Calculated properties

r2SCAN predicts that a (100)-oriented Ti₂BC surface [P2₁/m] (thickness t = 13.1 Å) has a work function of 3.12 eV.
PBE predicts that a (110) film of NiPt (about 12 Å thick ({100} on the underlying cubic axes), with Fe for the outermost Pt) has a work function of 4.53 eV.
revPBE gives a (0001)-oriented dhcp silver surface (thickness t = 4.7 Å) a work function of 4.26 eV. When Ag (phase not stated) is measured, the work function is 4.1 eV (adjusted value, contact potential).
PBEsol predicts that the (001) surface of FeSi-type RuSi [P213] (11.7 Å film) has a work function of 4.72 eV.